First-principles data

At the PBE0-D3(BJ)/SMD//B3LYP-D4 level, the Si(OSiH3)2(SiH3)-H + H2O2 + HCl reaction in water oxidizing the Si-H bond (cluster model of silicon's native oxide) (microsolvated by 3 additional waters, 1 M etchant with its components preassociated, oxidation in a single step) (remark: this method missed its lab check; the change with temperature is unreliable; another saddle is lower in this method) shows a log10 of the Eyring rate per bond in s⁻¹ (80 °C, 1 mol/L of preassociated etchant) of -5.9.